First-principles data

rhombohedral AgThPO [R3̄m, #166] by r²SCAN → bulk modulus 117 GPa
monoclinic Al₁₆Zn₈MnW₆V [Pm, #6] by r2SCAN+rVV10 → bulk modulus 153 GPa
Sc4Ir3Cd2 [I4/mmm] by r²SCAN → bulk modulus 111 GPa
Ba3Y2O5Cl2 [I4/mmm] by r²SCAN → bulk modulus 72 GPa
orthorhombic Ti₂GaKO₆ [Cmcm, #63] by r2SCAN+rVV10 → bulk modulus 82 GPa
tetragonal AlNbTi₂ [I4/mmm, #139] by r²SCAN → bulk modulus 132 GPa
Ti2CuAg [P4/nmm] by r²SCAN → bulk modulus 125 GPa
monoclinic Ga₂CuLi₄SbS₈ [Pc, #7] by r2SCAN+rVV10 → bulk modulus 48 GPa